{"formula": "Rh", "sg": "Fm-3m", "xc": "r2SCAN", "bulk modulus [GPa]": 284, "experimental value": "bulk modulus 270.4 GPa (298 K, isothermal)"}
{"formula": "Rb2CuAs", "sg": "Cmcm", "xc": "r2SCAN", "bulk modulus [GPa]": 20}
{"formula": "ZrAl8C7", "sg": "No. 166", "xc": "r2SCAN+rVV10", "bulk modulus [GPa]": 180}
{"formula": "Li2BaBi4O12", "sg": "No. 12", "xc": "r2SCAN+rVV10", "bulk modulus [GPa]": 77}
{"formula": "CeAl4", "sg": "Imma", "xc": "r2SCAN", "bulk modulus [GPa]": 72}
{"formula": "Y2O2Te", "sg": "I4/mmm", "xc": "r2SCAN+D4", "bulk modulus [GPa]": 88}
{"formula": "PdTi9O20", "sg": "No. 82", "xc": "r2SCAN+U", "bulk modulus [GPa]": 190}
{"formula": "CsSc4Ir12Be2Ge2", "sg": "No. 139", "xc": "r2SCAN", "bulk modulus [GPa]": 104}
{"formula": "MgTi7V7O24(SO4)", "sg": "No. 1", "xc": "r2SCAN+U", "bulk modulus [GPa]": 113}
{"formula": "Sr2PdBON", "sg": "No. 129", "xc": "r2SCAN+rVV10", "bulk modulus [GPa]": 107}
{"formula": "RbLa7Al4Si4As2Te2", "sg": "No. 166", "xc": "r2SCAN+rVV10", "bulk modulus [GPa]": 64}
{"formula": "monoclinic MoO2", "xc": "r2SCAN", "bulk modulus [GPa]": 240}